La3BaTe4 (space group Cmmm) was studied in DFT-PBEsol, where its formation energy per atom equals -1.6 eV/atom.
Co4PtMn (space group Cmmm) was studied in PET-OMat-S (machine-learned potential) (remark: without LO-TO splitting), where its ω_max(Γ) equals 264 1/cm.
Within vdW-DF3-opt1, Na2Sn2O5 (space group C2/m) is found to have a calculated minimum direct energy gap of 1.196 eV.
Bi2S2Se (space group R-3m) was studied in HSE06+D3(BJ), where its calculated minimum direct energy gap equals 1.363 eV.
NpP (space group Fm-3m) was studied in MACE-MPA-0 (machine-learned potential), where its formation energy per atom equals -0.9 eV/atom.
1T-hafnium disulfide (space group P-3m1) (under uniaxial strain of -1% in the [0001] direction) was studied in HSE06+BSE, where its binding energy Eb of the lowest-energy direct exciton equals 0.264 eV and its lowest bright exciton energy equals 2.480 eV.
Co5PdGe3 (space group Amm2) was studied in DFT (LDA), where its magnetic moment equals 0.4 μ_B/atom.
Within r2SCAN+rVV10, Ge5Te6 (space group R-3m) (-1% biaxial strain in the (0001) plane) is found to have a volume of 27 Å³ per atom.
BaSrLaRuO6 (space group F-43m) was studied in DFT-PBEsol (remark: not the ground state), where its largest local spin magnetic moment μ_spin equals 1.942 μ_B.
Al6AgRhRu2 (space group Amm2) was studied in DFT (r2SCAN), where its density of states N(E) averaged over approximately EF ± 0.2 eV equals 0.294 states/eV per atom.
Within DFT (r2SCAN), CsRb3S2 (space group P-4m2) (remark: without LO-TO splitting) is found to have an ω_max(Γ) of 179 1/cm.
Within DFT-PBEsol, CdMnMg2SeTe3 (space group Pm) (at the lattice parameters of Mg2CdHgSeTe3) is found to have a magnetic moment of 0.6 μ_B/atom.